{"formula": "zinc blende Ge0.5Si0.5", "case": "I incorporated on the Ge sublattice", "xc": "DD-RSH-CAM", "shortest I–Si bond length, q = +2 [Å]": 2.70, "Δr(I) from the lattice site, q = +2 [Å]": 0.04, "shortest I–Si bond length, q = +1 [Å]": 2.71, "Δr(I) from the lattice site, q = +1 [Å]": 0.11, "shortest I–Si bond length, q = 0 [Å]": 2.68, "Δr(I) from the lattice site, q = 0 [Å]": 0.18}